compound  space group  system  method  remark  result
AgGe₂As₃  Cc, monoclinic  (010) face, t_film = 18.3 Å  r2SCAN-L  -  theoretical bandgap 0.00 eV
Po₂Bi₂S  R3̄m, rhombohedral  -  HSE06+D3  -  V/N 32.4 Å³/atom
ZrNb₃Ti₂Ge₄  Amm2, orthorhombic  -  SevenNet-0 (machine-learned potential)  -  V/N 17.5 Å³/atom
PbCd3Se2Te2  Pm  neutral Se interstitial, 32-atom cell, from the pure elements  r2SCAN+SOC  doubtful: it includes the strain energy of another functional's geometry  formation energy E_f 0.76 eV
Pd₉Sn₂Bi  P4/mmm, tetragonal  Cd_Sn center, 12.5% Cd doping  AM05  -  DOS within ~0.4 eV of E_F 0.329 states/eV per atom
Ti₅GeSb₂  I4/mcm, tetragonal  (101) face, t_film = 6.9 Å  DFT-r2SCAN  -  DOS within ~0.2 eV of E_F 1.125 states/eV per atom
Y4AuAl3  P4/mmm  (110) surface, 12.6 Å film  rev-vdW-DF2  doubtful: it includes the strain energy of another functional's geometry  surface formation energy 1.23 J/m2
In₃AlP₂As₂  Fmm2, orthorhombic  -  DFT-r2SCAN  -  theoretical bandgap 1.10 eV